DFT results

Task: estimate the r²SCAN with HSE06's shift result for amorphous Ge37As28Sb5Se30 (remark: a learned potential made the glass; this method failed a lab check: Tauc gap, between like materials).
Answer: computed Tauc gap 0.584 eV

Task: estimate the r²SCAN+rVV10 result for amorphous InSnGaZnOx (In:Sn:Ga:Zn = 55:27:10:8) (remark: a learned potential made the glass).
Answer: density 6.533 g/cm³, Young's modulus 112 GPa, mean coordination of the cations 5.48, mean bond length 2.099 Å and formation energy -1.78 eV/atom

Task: estimate the DFT-r2SCAN result for amorphous Si oxynitride with 10% N (remark: a learned potential made the glass).
Answer: formation energy -2.677 eV/atom

Task: estimate the DFT-r2SCAN result for amorphous HfZrLaOx (Hf:Zr:La = 40:31:29) (remark: a learned potential made the glass).
Answer: static dielectric constant 22.8